formula  symmetry  method  elastic tensor component C11 [GPa]  elastic tensor component C12 [GPa]  elastic tensor component C13 [GPa]  elastic tensor component C22 [GPa]  elastic tensor component C23 [GPa]  elastic tensor component C33 [GPa]
monoclinic Ti₂NbS₆  C2/m  r²SCAN+rVV10  47.7  20.8  49.3  160  22.5  74.2